Compound & Symmetry & System & Method & Remark & Result \\
\hline
TaHfInC & P-3m1 & in the unit cell of TaNbInC & SCAN & - & D(E) averaged from about 0.2 eV below to about 0.2 eV above E_F 0.266 states/eV per atom \\
CaPdAl6 & P4/mmm & - & GAM & doubtful: it relaxed to a cell whose proportions differ from the given one's by over 8% & D(E) averaged from about 0.2 eV below to about 0.2 eV above E_F 0.310 states/eV per atom \\
Cr2CoAl3 & P4/mmm & - & LDA & not the ground state & D(E) averaged from about 0.2 eV below to about 0.2 eV above E_F 0.616 states/eV per atom; spin polarization P close to the Fermi level -18.46 %; maximum local spin moment 2.400 μB \\
CrCu5 & P4/mmm & in the unit cell of CrNi5 & MS-B86bl & - & D(E) averaged from about 0.2 eV below to about 0.2 eV above E_F 0.513 states/eV per atom \\
Sr2LuWO6 & C2/m & +4.5% shear deformation between [100] and [010] & MS1 & - & D(E) averaged from about 0.2 eV below to about 0.2 eV above E_F 0.351 states/eV per atom \\
TaCoIr2 & I-4m2 & - & MS-B86bl & - & D(E) averaged from about 0.2 eV below to about 0.2 eV above E_F 0.816 states/eV per atom; average band velocity magnitude at E_F 2.720 10⁵ m/s \\
Hf2CSn & R-3m & - & vdW-DF2 & - & D(E) averaged from about 0.2 eV below to about 0.2 eV above E_F 0.471 states/eV per atom; average band velocity magnitude at E_F 5.510 10⁵ m/s \\
Sc2TaPt3 & Immm & - & HSE06 & - & D(E) averaged from about 0.2 eV below to about 0.2 eV above E_F 0.321 states/eV per atom \\
Ru2PtAl3 & Cmmm & at 4.5 GPa & LDA+SOC & - & D(E) averaged from about 0.2 eV below to about 0.2 eV above E_F 0.274 states/eV per atom \\
Sc2SnSe & R-3m & - & LDA (VWN) & - & D(E) averaged from about 0.2 eV below to about 0.2 eV above E_F 0.713 states/eV per atom; average band velocity magnitude at E_F 3.079 10⁵ m/s \\
YPd5Te & P4/mmm & - & HSE06 & - & D(E) averaged from about 0.2 eV below to about 0.2 eV above E_F 0.222 states/eV per atom \\
LiCuH & P4/mmm & - & BEEF-vdW & - & D(E) averaged from about 0.2 eV below to about 0.2 eV above E_F 0.234 states/eV per atom; average band velocity magnitude at E_F 8.275 10⁵ m/s; polarization-averaged intraband plasma energy 6.798 eV; bare in-plane plasma frequency ω_p,ab 7.096 eV; ω_p ∥ c 6.160 eV; ρ_0λ averaged over transport directions 9.275 10⁻¹⁶ Ω m² \\